* CuInSe₂ with Li impurities at 10^18 cm⁻³, obtained under growth conditions of T = 600 °C, anion share 0.4 and Cu share 0.8: VASP (PBEsol) (remark: a lower limit) log10 of the solubility limit in cm⁻³ 21.50